First-principles data

PBEsol gives a (110) film of PtAg (about 8 Å thick ({100} on the underlying cubic axes), with Au for the outermost Ag) an average DOS within approximately ±0.2 eV of the Fermi level of 0.777 states/eV per atom. HSE12s gives a (10-10) film of Fe2Ge (about 11 Å thick, with Pt for the outermost Fe) an average DOS within approximately ±0.2 eV of the Fermi level of 0.242 states/eV per atom, a spin polarization ratio near the Fermi energy of -3.03 % and a largest atomic spin magnetic moment of 3.313 μB. r2SCAN+D3(BJ)+SOC gives the (010) monoclinic YSc2Hf3N6 surface (#12) (9.6 Å thick film) an average DOS within approximately ±0.2 eV of the Fermi level of 0.478 states/eV per atom. r2SCAN predicts that NbIr4Al5 (P4/mmm) has an average DOS within approximately ±0.2 eV of the Fermi level of 0.223 states/eV per atom.